DFT results

rhombohedral BaTiO3, substitutional Mo impurity at the Ti site (Mo_Ti), μi = μi(pure element) for every species by rev-vdW-DF2 with HSE06 band edges (remark: not checked against measurements) => formation energy with Fermi level in mid gap 2.24 eV, most stable charge with Fermi level in mid gap 2 e
rhombohedral Sb2Te3 (space group #166), substitutional Li impurity at the Sb site (Li_Sb), μi = μi(pure element) for every species by rev-vdW-DF2 with HSE06 band edges (remark: an unsure finite-size correction; not checked against measurements) => formation energy with Fermi level in mid gap -1.51 eV, most stable charge with Fermi level in mid gap -2 e